Simulation summary

At the r2SCAN level, SrHgOSe (space group P6$_3$mc) shows a quadrupole coupling size (O) of 6.33 MHz, a highest NQR line (O) of 1.90 MHz, a field gradient Vzz (Se) of -5.29 ×10²¹ V/m² and a field gradient's asymmetry (Se) of 0.00.

According to r2SCAN, SrPdIn$_2$ (space group Cmcm) has a quadrupole coupling size (In) of 170 MHz and a highest NQR line (In) of 28.1 MHz.

At the r2SCAN level, La$_2$TiPt$_3$Ga$_4$ (space group P$\bar{4}$m2) shows a quadrupole coupling size (Ti) of 2.20 MHz and a highest NQR line (Ti) of 0.471 MHz.

According to r2SCAN, BaRh$_2$GaGe (space group I4mm) has a quadrupole coupling size (Ge) of 22.8 MHz and a highest NQR line (Ge) of 3.79 MHz.

According to r²SCAN+rVV10, PdPt$_3$In$_2$Te$_6$ (space group P$\bar{3}$m1) has a quadrupole coupling size (In) of 57.5 MHz, a highest NQR line (In) of 9.58 MHz, a field gradient Vzz (Te) of 9.97 ×10²¹ V/m² and a field gradient's asymmetry (Te) of 0.52.

According to r2SCAN, Zr$_2$NbIr$_9$ (space group P4/mmm) has a quadrupole coupling size (Nb) of 5.92 MHz and a highest NQR line (Nb) of 0.987 MHz.

At the r²SCAN+rVV10 level, CsBiCuTe$_3$ (space group P2$_1$/m) shows a quadrupole coupling size (Bi) of 43.2 MHz, a highest NQR line (Bi) of 7.15 MHz, a field gradient Vzz (Cu) of 4.18 ×10²¹ V/m², a field gradient's asymmetry (Cu) of 0.46, a quadrupole coupling size (Cu) of 22.2 MHz and a highest NQR line (Cu) of 11.5 MHz.

According to r2SCAN, NaReF$_8$ (space group P4/nmm) has a quadrupole coupling size (Re) of 1060 MHz and a highest NQR line (Re) of 318 MHz.

At the r2SCAN level, BaCo$_2$B$_2$ (space group I4/mmm) shows a quadrupole coupling size (Co) of 20.4 MHz, a highest NQR line (Co) of 4.36 MHz, a field gradient Vzz (B) of 1.10 ×10²¹ V/m², a field gradient's asymmetry (B) of 0.00, a quadrupole coupling size (B) of 1.08 MHz and a highest NQR line (B) of 0.541 MHz.

At the r2SCAN level, ScCo$_2$SiB (space group I4mm) shows a quadrupole coupling size (B) of 0.465 MHz and a highest NQR line (B) of 0.233 MHz.

At the r²SCAN+U level, CuSc2B4O10 (space group P21/c) shows a quadrupole coupling size (Sc) of 17.5 MHz and a highest NQR line (Sc) of 3.60 MHz.

According to r2SCAN, KScGe$_2$O$_6$ (space group C2/c) has a quadrupole coupling size (Sc) of 9.91 MHz, a highest NQR line (Sc) of 2.03 MHz, a field gradient Vzz (Ge) of -8.25 ×10²¹ V/m², a field gradient's asymmetry (Ge) of 0.28, a quadrupole coupling size (Ge) of 39.1 MHz and a highest NQR line (Ge) of 6.48 MHz.